{"formula": "Si: silicon with 1 B and 2 O added, and 2 Si removed, in charge state −1, structure c14b47", "xc": "PBEsol", "ΔE vs. initial structure [eV]": -0.39}
{"formula": "HfO2: monoclinic HfO2 with 1 F, 1 La and 1 O added, and 1 Hf removed, in charge state −2, structure d68895", "xc": "PBEsol", "ΔE vs. initial structure [eV]": 1.08}